HSE gives AcBr3 (R-3c) a computed bandgap of 5.66 eV.
r2SCAN+U gives MgV3O7 (Pmmn) a computed bandgap of 2.18 eV.
HSE gives Zn4W4Mo3N14 (P-6m2) a computed bandgap of 1.17 eV.
HSE gives HgTaHS2 (R3m) a computed bandgap of 0.73 eV.
r2SCAN+rVV10 predicts that Pd2HfS6 (P-3m1) has a computed bandgap of 0.23 eV.
HSE predicts that MgBeSi2As4 (I-4) has a computed bandgap of 1.79 eV.
DD-RSH-CAM predicts that MgO (Fm-3m) has a computed bandgap of 8.57 eV. In the lab, MgO (Fm-3m) shows a band gap of 7.7 eV (approximate).
HSE predicts that CuAlGeSiAs4 (I-4) has a computed bandgap of 0.32 eV.